{"compound": "ordered In0.5Ga0.5P", "space_group": "#8", "system": "As_P (site 2 of 6), 1/18 substitution", "method": "AM05", "theoretical maximum gap around the Fermi energy [eV]": 0.551, "theoretical E_LUMO − E_HOMO [eV]": 0.551, "experiment": "undoped In0.5Ga0.5P (alloy, F-43m): band gap = 1.98 eV"}
{"compound": "filled skutterudite LaFe4Sb12", "system": "Si_Sb, with 8.33% silicon", "method": "PBE", "a-axis length [Å]": 9.122, "average distance from the dopant site to its 2 nearest neighbors [Å]": 2.335, "ΔV_atom/V_atom [%]": -2.199}
{"compound": "ordered CuSe0.5Te0.5", "space_group": "#25", "system": "ultrathin sheet, 3-layer stack", "method": "r2SCAN+rVV10", "near-Fermi-level density of states (DOS, window half-width ≈ 0.2 eV) [states/eV per atom]": 0.400}
{"compound": "IrNiSi2", "system": "(010)-cut slab, ~12 Å thick, indexed on the ordered crystal's axes, outermost Ir replaced by Pt", "method": "r2SCAN+rVV10", "vacuum work function [eV]": 4.73}
{"compound": "VNiSi", "space_group": "#216", "system": "Vac_Ni^0, 24-atom cell, chemical potentials of the pure elements", "method": "MACE-MPA-0 (machine-learned potential)", "defect formation enthalpy ΔHf [eV]": 0.88}
{"compound": "CrB-type SrSi", "space_group": "Cmcm", "system": "(001) surface, 10.1 Å film", "method": "PBEsol", "remark": "doubtful", "near-Fermi-level density of states (DOS, window half-width ≈ 0.2 eV) [states/eV per atom]": 0.350}
{"compound": "HfSnSeS3", "space_group": "#12", "method": "PET-OMat-S+D3(BJ) (machine-learned potential)", "shear modulus (VRH average) [GPa]": 21.71, "Hill-averaged Young's modulus [GPa]": 54.88, "maximum zone-centre phonon frequency ω_max of the modelled cell [cm⁻¹]": 324.0, "Voigt-Reuss-Hill Poisson ratio ν_VRH": 0.264}
{"compound": "Al3P2As", "space_group": "#31", "method": "r2SCAN+D3(BJ)", "theoretical bandgap [eV]": 1.64}